| compound | symmetry | case | method | result |
|---|---|---|---|---|
| Ca₄CoHf₆Ti₅O₂₇F | P1, No. 1 | - | r2SCAN+rVV10 | density 6.45 g/cm^3; formation energy with respect to competing phases 50 meV/atom; crystal binding energy relative to isolated atoms 7.05 eV atom⁻¹ |
| CsNiCuP₂ | P4/nmm, No. 129 | - | r2SCAN | density 4.88 g/cm^3; formation energy with respect to competing phases 85 meV/atom; crystal binding energy relative to isolated atoms 3.60 eV atom⁻¹; electronic density of states at the Fermi level N(EF) 0.56 per eV per atom |
| Li₂PdSi | P4₂/mmc, No. 131 | - | r2SCAN | average volume per atom 12.9 Å³/atom |
| perrierite-type Sr₄Ti₅Si₄O₂₂ | C2/m, No. 12 | - | HSE06 | theoretical minimum vertical gap between the valence and conduction bands 3.58 eV; theoretical band gap including spin-orbit coupling 3.58 eV |
| PbPtO₂ | Imma, No. 74 | - | r2SCAN | density 11.68 g/cm^3; formation energy with respect to competing phases 8 meV/atom; crystal binding energy relative to isolated atoms 4.43 eV atom⁻¹ |
| LiNi₃Zn₂ | P3̄m1, No. 164 | - | r2SCAN | average volume per atom 11.2 Å³/atom |
| Li₅Ag₄Sb₃ | I4̄m2, No. 119 | - | r2SCAN | net spin moment 0.00 Bohr magnetons per atom |
| WMoS₄ | P6̄m2, No. 187 | carriers: holes | a model fitted to full electron-phonon transport (PBEsol, on bands fitted to HSE06's) | optimised power factor S²σ for hole doping (directional mean, model calibrated on full matrix elements) 41 μW/(cm K²) |
| AgAuAs₂Te₂ | P1̄, No. 2 | - | r2SCAN's bands fitted to HSE06's (with spin-orbit coupling) | HSE06+SOC band gap of the bands used 0.50 eV |
| TiV₂B₂N | Pmmn, No. 59 | - | r2SCAN | formation energy from the elements -1.23 eV atom⁻¹ |
| V7SbO20 | P4/n | (102) surface | r2SCAN+rVV10 | surface energy per unit area 0.63 J/m^2 |
| Ac2ScAlO6 | C2/m | - | r2SCAN | average volume per atom 12.6 Å³/atom |
| AgAl3As2Se2 | P-4m2 | - | HSE06 | theoretical band gap 2.08 eV |
| Sr₂Nd₄Y₂Bi₄O₆Te | I4/mmm, No. 139 | - | r2SCAN | reflectance R at λ = 633 nm 43 %; absolute reflectance anisotropy between polarizations at 633 nm 25 points; CIELAB a* − b* 38 |
| LiYFeH₆ | F4̄3m, No. 216 | temperature: 300 | r2SCAN | lattice contribution to the c-axis thermal conductivity at room temperature from Boltzmann transport theory at the r2SCAN level 4.15 W/m-K |
| CrSi₂ (chromium disilicide) | I4/mmm, No. 139 | - | r2SCAN's bands fitted to HSE06's (with spin-orbit coupling) | bandgap of the input band structure (HSE06 with spin-orbit coupling, negative if the bands overlap) -0.05 eV |
| Sr₄Sb₂Se | I4̄2d, No. 122 | (100)-oriented surface, alternate slab termination | r2SCAN+rVV10 | surface energy per unit area 0.67 J/m^2 |
| NiPdO₂ | Pmna, No. 53 | - | Meep, on r2SCAN+U with the gap of HSE06 | wire grid polarizer contrast ratio at 365 nm 16.5 dB; WGP transmission T (λ = 365 nm) 73 % |
| CaCo4Sn2Sb10 | P1 | - | r2SCAN+rVV10 | average volume per atom 22.0 Å³/atom |
| TlNi₂O₄ | Fd3̄m, No. 227 | - | r2SCAN | formation energy from the elements -0.99 eV atom⁻¹ |
| Ge₃AsP₃ | Pnma, No. 62 | (100)-oriented surface | r2SCAN | WF 5.10 eV |
| Cs₂BiVO₆ | Pnma, No. 62 | temperature: 900, bands: hse06, carriers: electrons, doping: 19 | strained cells' levels (r2SCAN, without spin-orbit coupling) | conduction-band deformation potential 2.8 eV |
| W₂Al | I4/mmm, No. 139 | - | r2SCAN | theoretical band gap 0.00 eV |
| BaCu₂GeTe₄ | P3₁21, No. 152 | temperature: 600, bands: hse06, carriers: electrons, doping: 19 | strained cells' levels (r2SCAN, without spin-orbit coupling) | conduction-band deformation potential 2.0 eV |